Calculated properties

PET-OMat-S (machine-learned potential) predicts that a neutral missing N atom (site 6 of 6) in monoclinic AlIn2N6Sc3 (space group #6) (48-atom simulation cell, with respect to the elemental phases) has a formation energy of 1.55 eV. MACE-MPA-0 (machine-learned potential) predicts that triclinic NbP8Ta3 (space group #1) has a B0 of 154 GPa. r2SCAN meta-GGA predicts that W substituting for Al (11-fold site) in trigonal Al3Pt2 (space group #164) (sublattice concentration 1/27) has a substitution energy E_sub of 3.55 eV. DFT (PBEsol) gives a neutral missing La atom in cubic CaCo4La (space group #216) (24-atom simulation cell, with respect to the elemental phases) a formation energy of 2.25 eV. HSE06 hybrid DFT gives tetragonal Ca3N4O8Ta4Zn (space group #111) an enthalpy of formation of -2.22 eV atom⁻¹. DFT-LDA gives Ca2PtAu (space group P4/mmm) (remark: doubtful) a density of states N(E) averaged over approximately EF ± 0.2 eV of 0.414 states/eV per atom. vdW-DF3-opt1 gives tetragonal Ag4AuCuN2Te8 (space group #81) a density of states N(E) averaged over approximately EF ± 0.4 eV of 0.514 states/eV per atom. DFT (PBEsol) predicts that Pb substituting for Sb in Zr6VSb2 (space group P31m) (1 in 6) has a density of states N(E) averaged over approximately EF ± 0.4 eV of 0.882 states/eV per atom. HSE06 hybrid DFT predicts that the (110) surface of AgInHfS3 (space group Cmcm) (3.5 Å film) has an electron affinity (EA) of 4.24 eV. r2SCAN meta-GGA predicts that the (100) facet of tetragonal RuTi2 (space group #139) (6.1 Å thick) has a work function Φ of 3.65 eV. SCAN+rVV10 predicts that rhombohedral GaGeSe (space group #166) has a hole effective mass mh* harmonically averaged over directions of 0.178 mₑ. r2SCAN meta-GGA gives the (110) surface of TaAu4 (space group I4/mmm) (6.2 Å film) a calculated energy band gap of 0.00 eV. r2SCAN meta-GGA gives vanadium substituting for Ge in monoclinic Ag2GeIn2Se6 (space group #9) (sublattice concentration 1/4) a substitution energy E_sub of -0.83 eV. DFT (PBEsol) predicts that tetragonal MgPSn (space group #129) has an elastic constant C33 of 70.42 GPa, an elastic constant C44 of 16.32 GPa, a VRH Poisson's ratio of 0.305, an aggregate compressional wave velocity VP of 4.165 km s⁻¹, a polycrystalline shear wave velocity of 2.205 km s⁻¹ and a Debye temperature from elastic constants of 247.8 K. PET-MAD-S 1.6+D3(BJ) (machine-learned potential) predicts that an isolated sheet of trigonal BiBrPo (space group #156) (1L) has a cleavage energy of 0.34 J m-2. HSE06 hybrid DFT predicts that neutral Te on the Ge site in tetragonal AgCuGeHgTe4 (space group #82) (32-atom host supercell) has a calculated highest occupied to lowest unoccupied eigenvalue gap of 0.187 eV. revTPSS predicts that the neutral Zr self-interstitial in monoclinic Se10Sn3Zr2 (space group #12) (30-atom simulation cell, with respect to the elemental phases) (remark: doubtful: it includes the strain energy of another functional's geometry) has a formation energy of -2.54 eV. r2SCAN meta-GGA predicts that tetragonal MoTaW2 (space group #123) has a density of states N(E) averaged over approximately EF ± 0.4 eV of 0.407 states/eV per atom. r2SCAN+D3(BJ) gives Cl substituting for Te (site 5 of 7) in trigonal Bi2S2Sb4Te7 (space group #156) (sublattice concentration 1/21) (remark: doubtful: the cells may differ in a second way, such as a distortion that only some of them made, so their differences needn't come from the stated change) a substitution energy E_sub of -0.70 eV. HSE06 hybrid DFT predicts that Ag substituting for Pd in PdF4 (space group I41md) (1 in 8) has a cell parameter a of 6.620 Å, a c-axis length of 6.040 Å, an average nearest-neighbor distance at the 6-coordinate dopant site of 1.998 Å and a lattice volume change on a per-atom basis of 1.139 %. HSE06 hybrid DFT predicts that the (010) facet of orthorhombic Ag3Al2Ga (space group #59) (4.4 Å thick) (remark: doubtful: it includes the strain energy of another functional's geometry) has a surface energy of 1.07 J m-2. HSE06 hybrid DFT predicts that trigonal As2Ga3InN2 (space group #156) has a calculated energy band gap of 0.00 eV. r2SCAN+SOC predicts that tetragonal Al4CuMo (space group #123) has an average volume per atom of 17.0 A^3/atom. r2SCAN+SOC predicts that W substituting for Ta in La2TaIr3Si4 (space group P-4m2) (1 in 4) has a density of states N(E) averaged over approximately EF ± 0.4 eV of 0.561 states/eV per atom.